The Be_C defect in 3C-carborundum (F4̄3m) (charge state +4, Be relaxed off-center, resembling an interstitial–vacancy pair) was studied in r2SCAN + T-matrix (remark: not checked against measurements; the defect's scattering is probably a little low; a weak resonance can come from the cell's size), where its phonon frequency at the scattering resonance equals 6.1 THz.